First-principles data

1. orthorhombic Y2AuCu (space group #26): PET-MAD-S 1.6 (machine-learned potential) volume 22.8 Å³ per atom
2. rhombohedral In4SnSe8 (space group #160), +3% uniaxial deformation along [1-100]: PBEsol volume 27.1 Å³ per atom
3. trigonal PbHgSe2 (space group #156): PET-MAD-S 1.6 (machine-learned potential) volume 30.2 Å³ per atom
4. monoclinic CrAs2 (space group #12): r²SCAN volume 15.1 Å³ per atom